zinc-blende GaP(110) slab in F-43m, 15.6 Å film; HSE06@PBE; theoretical Eg^dir 2.466 eV [experiment: bulk GaP (zincblende, F-43m): smallest direct gap 2.78 eV (300 K, at zone centre)]